Computed values

Crystal  Space group  System  Functional  Remark  Result
clean p(2×2)-reconstructed Si<sub>0.5</sub>Ge<sub>0.5</sub>(100) surface with asymmetric dimers  -  reaction PH2(tBu) → PH(tBu)* + H* (PH2(tBu) = (tert-butyl)phosphine), 10 Pa gas pressure, 1.22 nm² cell  transition-state theory on r2SCAN+rVV10  this method missed its lab check on sticking probabilities; a lower path may exist; one random arrangement of the alloy; the product can fall back, so it assumes a further step that takes 1 s  log10 of the net rate per site in s⁻¹, ignoring competing reactions (150 °C) 2.8; log10 of the net rate per site in s⁻¹, ignoring competing reactions (250 °C) 2.3; log10 of the net rate per site in s⁻¹, ignoring competing reactions (350 °C) 1.8; log10 of the net rate per site in s⁻¹, ignoring competing reactions (450 °C) 0.2
pair of neutral Al and Ge atoms in vacuum  -  lowest electronic state found, relative to the separated-atom limit  scalar-relativistic ωB97M-V  not checked against measurements  interaction energy (1.8 Å apart) 1.199 eV; interaction energy (2 Å apart) -0.930 eV; interaction energy (2.2 Å apart) -1.963 eV
2×1 H/Si(001) surface with one Ga atom dimerized with the first atom  -  reaction H* + H* → H2(g) (recombinative desorption) at neighbouring atoms of two dimers in one row (Si-H and Si-H), no Ga–H bond, A = 2.36 nm²  HSE06-D3(BJ)//r2SCAN+rVV10  r2SCAN+rVV10 missed its lab check on barriers  activation barrier 2.27 eV; reverse barrier (from the adsorbed products) 0.05 eV; overall barrier (largest rise from any state to a later one, desorption included) 2.30 eV
amorphous AlN  -  one Ne atom, at one cell's bottleneck, in a ring of 5 Al and 5 N atoms, centred 1.32 Å from the nearest atom of the undisturbed glass, closest contact Ne to N 2.22 Å  rev-vdW-DF2 on r2SCAN+rVV10 geometries  not checked against measurements; a learned potential made the glass; bonds of the glass change  barrier to permeation (highest point of the easiest path through the glass, relative to the free gas) 3.84 eV; barrier to diffusion (highest point of the easiest path through the glass, relative to the lowest site) 2.63 eV
wurtzite-type Al<sub>0.67</sub>Sc<sub>0.33</sub>N(0001) capacitor with Si-terminated CoSi<sub>2</sub>(111) electrodes at zero bias  -  8 cation planes thick, ordered alloy with zigzag chains of the rarer cation, fluorite-type CoSi2 strained to fit the film, abrupt single-domain model  r2SCAN+rVV10  not checked against measurements; an electrode reconstructed  out-of-plane polarization in the film's middle as a share of the bulk's 101 %
an isolated pair of neutral F and Hf atoms  -  lowest electronic state found, spin-unrestricted  scalar-relativistic LDA  unlike r2SCAN's  net number of unpaired spins (0.8 Å apart) 3
monoclinic HfO<sub>2</sub>  P2<sub>1</sub>/c, no. 14  N–H defect pair (N<sub>i</sub>–H<sub>i</sub>), charge +1, spin 1/2, about C1 symmetry, nucleus: O with 1 N at 1.35 Å and 3 Hf at 2.17 to 2.33 Å, 1.35 Å from the atom with the most spin  HSE06 hybrid DFT  this charge is never the stable one  isotropic ¹⁷O hyperfine coupling a -20.5 MHz; axial ¹⁷O hyperfine coupling b (A∥ = a + 2b) -33.1 MHz; quadrupole coupling eQVzz/h of ¹⁷O -11.1 MHz; field-gradient asymmetry η 0.33; net spin on the atom (in its Voronoi cell) 0.171 electrons; net s spin on the atom (in its PAW sphere) 0.003 electrons
amorphous silicon oxycarbide with 9% C and no H (modelled as Si42C10O64)  -  one He atom, at one cell's bottleneck, in a ring of 9 Si and 9 O atoms, centred 2.43 Å from the nearest atom of the undisturbed glass, closest contact He to O 2.46 Å  PBE0-D3(BJ) on r2SCAN+rVV10 geometries  not checked against measurements; the glass is a bond-switching model  barrier to permeation (highest point of the easiest path through the glass, relative to the free gas) 0.04 eV; barrier to diffusion (highest point of the easiest path through the glass, relative to the lowest site) 0.09 eV
wurtzite AlN with In on 16.7% of the cation sites  -  (0001) film at -1% biaxial strain, one quasi-random Al40In8N48 cell  r2SCAN+rVV10  not checked against measurements  lattice constant a 3.140 Å; lattice constant c 5.130 Å
Si<sub>2</sub>H<sub>6</sub>* on NiSi(010) (Ni/Si termination, cell with b < a < c)  -  -  RPBE//rev-vdW-DF2  the same calculation in rev-vdW-DF2 missed its lab check  adsorption energy (negative if bound) -0.16 eV; formation energy (against SiH4(g) and H2(g)) -0.04 eV
H2O adsorbed on bare Si(100), with buckled dimers (p(2×2))  -  coverage 0.85 per nm², intact  r2SCAN+rVV10  -  net Bader charge on the adsorbate -0.04 e; vacuum level shift on adsorption -0.60 eV
a-Al<sub>2</sub>O<sub>3</sub> (7.2 OH/nm²)  -  reaction O-H* + CoCp(CO)2 → O-Co(CO)2* + CpH (CoCp(CO)2 = dicarbonyl(cyclopentadienyl)cobalt), 1.11 nm² surface unit cell  HSE06-D3(BJ)//r2SCAN+rVV10  r2SCAN+rVV10 missed its lab check on barriers; includes a surface proton's move; one patch of a glass that a learned potential made; the slab has a lower form  activation barrier (from the adsorbed state) 1.64 eV